InNY$_2$ (Cmcm, orthorhombic) by r2SCAN → plasma frequency ω$_p$ 3.39 eV, r.m.s. Fermi speed 5.41 ×10⁵ m/s, interconnect figure of merit ρλ 24.5 ×10⁻¹⁶ Ω m², minimum plasma frequency 2.37 eV, max. plasma freq. 4.79 eV, ρλ product along the best axis 13.6 ×10⁻¹⁶ Ω m²
Au$_3$RbTl$_4$ (P4/mmm, tetragonal) by r2SCAN → plasma frequency ω$_p$ 4.84 eV, r.m.s. Fermi speed 7.98 ×10⁵ m/s, interconnect figure of merit ρλ 17.7 ×10⁻¹⁶ Ω m², minimum plasma frequency 3.66 eV, max. plasma freq. 5.33 eV, ρλ product along the best axis 14.8 ×10⁻¹⁶ Ω m²